First-principles data

Within RPBE//r²SCAN+rVV10, the reaction O-H* + O-GaCl2* → (O)2GaCl* + HCl (later ligand exchange; following O-H* + GaCl3 → O-GaCl2* + HCl; the grafted Ga is bonded to one O and one OH of the surface) on amorphous SiO$_2$ with a surface OH density of 4.1 nm⁻² (lateral cell size 1.45 nm²) (remark: r2SCAN+rVV10 missed its lab check on barriers; one patch of a glass that a learned potential made) is found to have a barrier height ΔE‡ of 1.32 eV.

Within r²SCAN+rVV10, the etch step (*Ge)SiF3 + HF(g) → *GeH + SiF4(g) (HF breaking the last Si-Ge back bond) on Ge(111), with one H on each top Ge atom (1.25 nm² cell) (remark: this method missed its lab check on barriers) is found to have a forward barrier from the adsorbed state of 1.38 eV, a ΔE‡ measured from the separated reactants of 1.13 eV and a backward activation energy E$_a$,b (adsorbed products as reference) of 2.43 eV.

The reaction SiH2I2 → SiH2I* + I* (dissociative adsorption) on clean Si(100) p(2×2) with buckled dimers (lateral cell size 1.18 nm²) was studied in r²SCAN+rVV10 (remark: this method missed its lab check on barriers; no saddle was found; the barrier from the intact adsorbed state is unknown), where its forward activation energy E$_a$ (from the initial state) equals 0.00 eV.

The reaction N-H* + Sn(tBu)(NMe2)3 → N-Sn(tBu)(NMe2)2* + HNMe2 (first ligand exchange) on NH$_2$/NH-terminated β-Si$_3$N$_4$(0001) (6.0 and 6.0 nm⁻², respectively) (lateral cell size 1.50 nm²) was studied in HSE06-D3(BJ)//r²SCAN+rVV10 with a ωB97M-V cluster correction (remark: r2SCAN+rVV10 missed its lab check on barriers), where its forward barrier from the adsorbed state equals 1.36 eV, its E(TS) − E(separated reactants) equals 0.36 eV and its reverse energy barrier from the product state before desorption equals 0.40 eV.

Within ωB97M-V//r²SCAN+rVV10, the reaction O-H* + ZrCp(NMe2)3 → O-Zr(C5H5)(NMe2)2* + HNMe2 (first ligand exchange) on hydroxylated monoclinic HfO2(-111), with 2.3 terminal OH, 2.3 bridging OH and 2.3 H2O per nm² (1.31 nm² cell) (remark: r2SCAN+rVV10 missed its lab check on barriers) is found to have an E$_a$ (relative to the adsorbed state) of 0.17 eV, an apparent barrier referenced to separated reactants of -0.99 eV and an energy barrier of the reverse surface reaction, from adsorbed products of 0.45 eV.

Within HSE06-D3(BJ)//r²SCAN+rVV10, the reaction O-H* + (O)2BCl* → (O)3B* + HCl (later ligand exchange; following O-H* + BCl3 → O-BCl2* + HCl and then O-H* + O-BCl2* → (O)2BCl* + HCl; the grafted B is bonded to two O and one OH of the surface) on hydroxylated α-Al2O3(0001), with 15.3 bridging OH per nm² (1.37 nm² cell) (remark: r2SCAN+rVV10 missed its lab check on barriers) is found to have an E$_{act}$ of 0.23 eV, an energy barrier of the reverse surface reaction, from adsorbed products of 0.35 eV and an overall energy barrier including desorption (largest rise from any state to a later one) of 0.55 eV.